Simulation summary

BaO6PbZr2 (Pmm2, No. 25), -1.5% uniaxial strain parallel to [001] by LDA → energy relative to the unstrained structure 2.224 meV per atom, σ (uniaxial, tension positive) -3.375 GPa